Simulation summary

According to HISS, an As vacancy near the Al$_{2}$O$_{3}$/In$_{0.5}$Ga$_{0.5}$As(001) interface with As termination (In$_{0.5}$Ga$_{0.5}$As side of interface 1 (upper As-terminated (001) face, against Al$_{2}$O$_{3}$), 9.7 Å deep, coordinated by 2 Ga + 2 In) (remark: one site in one model; a metastable level in HSE06; the same calculation in HSE06 missed its lab check) has a (+3/+2) charge transition level above the VBM of In$_{0.5}$Ga$_{0.5}$As of 0.15 eV.

At the HISS level, Ga_As near the interface of pseudomorphic In$_{0.5}$Ga$_{0.5}$As on InP(001) (1.0 Å into In$_{0.5}$Ga$_{0.5}$As from interface no. 1, site having 1 Ga and 3 In atoms as bonding partners) (remark: one site in one model; one charge is only metastable; not converged with the cell's size; the same calculation in HSE06 missed its lab check) shows a (+2/+1) charge transition level above the VBM of In$_{0.5}$Ga$_{0.5}$As of -0.29 eV and a (+1/0) charge transition level above the VBM of In$_{0.5}$Ga$_{0.5}$As of -0.01 eV.